First-principles data

* orthorhombic Pb₃SSe₂SnTe (Pmmm): HSE06 (remark: doubtful: it includes the strain energy of another functional's geometry) energy of mixing from Pb4SSe2Te and Sn4SSe2Te in the Pmmm structure 3.390 meV/atom